{"formula": "diamond cubic Si", "case": "defect pair of a substitutional Pt impurity and a Li interstitial, ground-state configuration in each charge state", "xc": "r2SCAN", "remark": "the spin is unsure", "lowest principal value of the elastic dipole (positive if it expands the crystal) (charge +1, Fermi level at the valence band top) [eV]": -2.9, "middle principal value of the elastic dipole (positive if it expands the crystal) (charge +1, Fermi level at the valence band top) [eV]": -1.9, "highest principal value of the elastic dipole (positive if it expands the crystal) (charge +1, Fermi level at the valence band top) [eV]": 12.3}
{"formula": "wurtzite GaN", "sg": "P63mc", "case": "Fe on Ga's site next to a vacancy of N, in its lowest form at each charge", "xc": "HSE06", "remark": "not checked against measurements", "lowest principal value of the elastic dipole (positive if it expands the crystal) (charge +1, Fermi level at the valence band top) [eV]": -2.5, "middle principal value of the elastic dipole (positive if it expands the crystal) (charge +1, Fermi level at the valence band top) [eV]": 0.2, "highest principal value of the elastic dipole (positive if it expands the crystal) (charge +1, Fermi level at the valence band top) [eV]": 0.9}